Within r2SCAN on r2SCAN+rVV10 geometries, a C atom (bonded to 2 O and C) of intact adsorbed EtCOOH on adsorbate-free Ru (0001) facet (surface coverage 0.99 nm⁻²) is found to have a Bader atomic charge q(C) in the electronic ground state of 1.55 e, a Bader charge on core-ionised C, counting the hole's positive charge of 0.36 e and an increase in the adsorbate's Bader electron population with the core hole (an overestimate of the charge transfer) of 0.91.
Within r2SCAN on r2SCAN+rVV10 geometries, a C atom (bonded to 3 H and C; 2.8 Å above the adsorbate-free surface's top heavy atom) of intact adsorbed SiMe3(NEt2) on dried amorphous SiO2, with strained, exposed Si and 1.4 free OH per nm² (coverage 0.69 per nm²) (remark: one small patch, and a learned potential made the glass; the surface is metastable, as it has a lower form) is found to have a Bader atomic charge q(C) in the electronic ground state of -0.03 e, a Bader charge on core-ionised C, counting the hole's positive charge of -1.11 e and an increase in the adsorbate's Bader electron population with the core hole (an overestimate of the charge transfer) of 0.09.
Within r2SCAN on r2SCAN+rVV10 geometries, a C atom (bonded to O, and to 2 Mo of the surface) of intact adsorbed CO on Mo(110)-(2×1) with 0.5 ML of O in threefold hollow sites (surface coverage 0.89 nm⁻²) is found to have a Bader atomic charge q(C) in the electronic ground state of 0.68 e, a Bader charge on core-ionised C, counting the hole's positive charge of 0.01 e and an increase in the adsorbate's Bader electron population with the core hole (an overestimate of the charge transfer) of 1.11.
The vacancy-carbon pair (VO–CO) in α-Al2O3 (#167) (charge +2, atom: C with 1 O at 1.75 Å and 3 Al at 1.96 to 2.13 Å, part of the defect) was studied in r2SCAN, where its ground-state q_Bader(C) equals -1.71 e.
Within r2SCAN on r2SCAN+rVV10 geometries, a C atom (bonded to 3 H and C) of intact adsorbed HexSH on amorphous HfO2 with a surface OH density of 6.7 nm⁻² (surface coverage 0.84 nm⁻²) (remark: one small patch, and a learned potential made the glass) is found to have a Bader atomic charge q(C) in the electronic ground state of -0.04 e, a Bader charge on core-ionised C, counting the hole's positive charge of -1.10 e and an increase in the adsorbate's Bader electron population with the core hole (an overestimate of the charge transfer) of 0.07.